Mg4ZrAg5(110) surface [P4/mmm], 4.5 Å slab | mBEEF | electronic density of states near the Fermi level (within about 0.2 eV): 0.676 states/eV per atom
Ta3V2C5 [C2/m] | r2SCAN+SOC | electronic density of states near the Fermi level (within about 0.2 eV): 0.319 states/eV per atom
SrCoSeO6 [P312] | DFT (PBEsol) | electronic density of states near the Fermi level (within about 0.2 eV): 0.483 states/eV per atom | spin polarization near E_F: -98.49 % | polycrystalline shear modulus in the Voigt-Reuss-Hill approximation: 52.47 GPa | E_VRH: 137.1 GPa | elastic constant C11: 249.1 GPa | elastic constant C12: 112.7 GPa
MnPtCuAl, film, in (110) orientation,, about 11 Å thick, with gallium in place of the outermost aluminum | HISS | electronic density of states near the Fermi level (within about 0.2 eV): 0.302 states/eV per atom | spin polarization near E_F: -12.45 % | maximum spin magnetic moment on a single atom: 4.495 μB
RuCo2CuAl4(100) surface [I4/mmm], 3.9 Å slab | PBEsol+SOC (remark: doubtful) | electronic density of states near the Fermi level (within about 0.2 eV): 0.978 states/eV per atom
RhPt2Pd8(001) surface [C2/m], 11.8 Å slab | BEEF-vdW | electronic density of states near the Fermi level (within about 0.2 eV): 2.054 states/eV per atom
LaAlGe2 [Cmcm] | BEEF-vdW | electronic density of states near the Fermi level (within about 0.2 eV): 0.394 states/eV per atom
EuIn4 [C2/m] | DFT (PBEsol) (remark: doubtful) | electronic density of states near the Fermi level (within about 0.2 eV): 0.583 states/eV per atom